Simulation summary

We ran PBEsol on a single Pt adatom on the Au(111) surface (remark: the same calculation in r2SCAN+rVV10 missed its lab check on metal adatoms) and found that its adsorption energy from the free atom (negative if bound) is -4.432 eV.